Task: estimate the ωB97X-D3(BJ) result for the product complex of the gas-phase ligand exchange RuH(O)F3 + BH3 → RuH2(O)F2 + BH2F (singlet).
Answer: F-B distance (additional bond between the two reactants) 1.55 Å, F-B Mayer bond order (additional bond between the two reactants) 0.61 and total Hirshfeld charge on the first reactant's atoms 0.05 e